Calculated properties

Compound, Symmetry, Case, Theory, Remark, Result
GaInP₂, R3̄m, "Hg incorporated on the In sublattice, 1 in 8", r²SCAN, -, substitutional energy 0.87 eV
η-Fe₅Si₃, -, "Mo incorporated on the Fe sublattice (15-fold site), 1 in 20", r2SCAN+rVV10, "doubtful: the cells may differ in a second way, such as a distortion that only some of them made, so their differences needn't come from the stated change", electronic density of states near the Fermi level (within about 0.4 eV) 0.549 states/eV per atom; spin polarization P close to the Fermi level -46.32 %; net spin magnetization integrated over the cell 37.85 Bohr magnetons; largest single-site spin moment (m_max) 2.888 Bohr magnetons
SnSc₃O, C2/m, "Bi incorporated on the Sn sublattice, 1 in 6", GGA-PBEsol, -, substitutional energy 0.77 eV
InSc₃S₆, R3, "As incorporated on the S sublattice (site 2 of 2), 1 in 24", DD-RSH-CAM, -, theoretical largest energy gap near the Fermi level 1.573 eV; theoretical energy gap between occupied and unoccupied states 1.573 eV; net spin magnetization integrated over the cell 1 Bohr magnetons; largest single-site spin moment (m_max) 0.356 Bohr magnetons
CaIn3Bi2, C2/c, -, GGA-PBEsol, -, bulk modulus K 40 GPa
VCrRbCl₆ (112̄0) surface, P312, 12.4 Å film, LDA, -, largest single-site spin moment (m_max) 3.453 Bohr magnetons
CsNa2H3, Immm, -, HSE, -, lattice parameter a 4.175 Å; b 4.765 Å; c-axis lattice parameter 11.92 Å; mass density 2.548 g/cc; average nearest-neighbor distance ⟨d_NN⟩ 2.441 Å; shortest nearest-neighbor distance 2.267 Å
Ga₂Cu₃Y (101̄0) surface, P6₃/mmc, 10.6 Å film, HSE, doubtful: it includes the strain energy of another functional's geometry, surface energy γ 1.52 J m⁻²
PdHfSi (010) surface, P2₁/m, 7.8 Å film, r2SCAN+D3(BJ), -, electronic density of states near the Fermi level (within about 0.2 eV) 0.489 states/eV per atom
MgMnTeO6, P312, "neutral O vacancy, 27-atom cell", r²SCAN, not the ground state, mean outward NN displacement Δr around the defect 0.060 Å; maximum host-atom displacement 0.258 Å
CuNa₅O₂Te, P4/mmm, "Sb incorporated on the Te sublattice, 1 in 4", r2SCAN+D3(BJ), -, net spin magnetization integrated over the cell 1 Bohr magnetons; largest single-site spin moment (m_max) 0.438 Bohr magnetons
Ni₂NpGe₂ (100) surface, I4/mmm, 6.0 Å film, rVV10, not the ground state, electronic density of states near the Fermi level (within about 0.2 eV) 1.095 states/eV per atom; spin polarization P close to the Fermi level 36.25 %; largest single-site spin moment (m_max) 3.892 Bohr magnetons
RhHfGe, P31m, "Ga incorporated on the Ge sublattice (next to 3 Hf and 6 Rh), 1 in 9", r²SCAN, -, lattice parameter a 6.586 Å; c-axis lattice parameter 3.904 Å; average nearest-neighbor distance at the 9-coordinate dopant site 2.634 Å; volume change per atom -0.014 %
InLaSr₂Te₄, P2/m, "neutral missing Sr atom (site 2 of 2), 32-atom cell", TM, -, theoretical largest energy gap near the Fermi level 0.421 eV; theoretical energy gap between occupied and unoccupied states 0.000 eV
Cu₂AgPS₄, Pmn2₁, "Ca incorporated on the Ag sublattice, 1 in 4", r2SCAN+rVV10, doubtful: it includes the strain energy of another functional's geometry, substitutional energy -2.34 eV
V₃Ba₂O₉, P2₁, "Sr incorporated on the Ba sublattice (10-fold site), 1 in 4", AM05, -, net spin magnetization integrated over the cell 2 Bohr magnetons; largest single-site spin moment (m_max) 0.913 Bohr magnetons
BaPdBiSb, P21/m, -, GGA-PBEsol, -, lattice parameter a 4.914 Å; b 4.940 Å; c-axis lattice parameter 9.755 Å
AgIn4, I4/mmm, -, r2SCAN+D4, doubtful, electronic density of states near the Fermi level (within about 0.2 eV) 0.359 states/eV per atom
Sn₂Zn₄Co₄SiGe, Imm2, -, MACE-MPA-0 (machine-learned potential), -, transverse sound velocity v_t of the polycrystalline aggregate 2.666 km/s; Θ_D (elastic) 354.0 K
PtCaGe, Imm2, -, r2SCAN+SOC, -, electronic density of states near the Fermi level (within about 0.4 eV) 0.364 states/eV per atom
Ga4Al3N5P2, Cm, "Hg substituting for Ga (site 3 of 4), 1 in 8", optB86b-vdW, doubtful: it includes the strain energy of another functional's geometry, substitutional energy 3.30 eV
Bi₂Cd₃ZnNa₂K₂Sb₂, Cm, -, PET-OMat-S (machine-learned potential), -, mean atomic volume 31.9 Å^3/atom
HgRbBr₃ (001) surface, C2/m, 15.3 Å film, LDA, -, CBM depth below vacuum 3.92 eV
Mn2SnS4, Cmmm, "P substituting for S (5-fold site), 1 in 16", HSE, doubtful, net spin magnetization integrated over the cell 0.250 Bohr magnetons; largest single-site spin moment (m_max) 4.460 Bohr magnetons
AlGa₄As₄Sb (112̄0) surface, R3m, 4.1 Å film, LDA, -, ionization potential (IP) 5.36 eV
scheelite-type barium tungsten oxide, -, -, GW (G₀W₀@HSE06), -, theoretical band gap 7.41 eV
PdPtTe₂Se₂, Pc, -, HSEsol, -, theoretical energy gap between occupied and unoccupied states 0.000 eV
Pt₄Se₃S, P1̄, -, PET-OMat-S (machine-learned potential), -, mean atomic volume 19.6 Å^3/atom
Mo₃Nb, Immm, -, r²SCAN, -, lattice parameter a 3.185 Å; b 4.502 Å; c-axis lattice parameter 18.02 Å; mass density 9.787 g/cc; average nearest-neighbor distance ⟨d_NN⟩ 2.739 Å; mean bond length at the Mo site for 8-fold coordination 2.756 Å
AuTa, -, "(101)-cut slab, about 8 Å thick ({221} on the underlying cubic axes), with Hg for the outermost Au", GGA-PBEsol, -, work function 4.39 eV
RbCs₃Br₄, I4/mmm, "neutral O at an interstitial site, 32-atom cell", r²SCAN, -, maximum host-atom displacement 0.552 Å
Bi₂Ni₂HfMg (110) surface, I4̄2d, 6.5 Å film, PET-OMat-S+D3(BJ) (machine-learned potential), -, surface energy γ 1.51 J m⁻²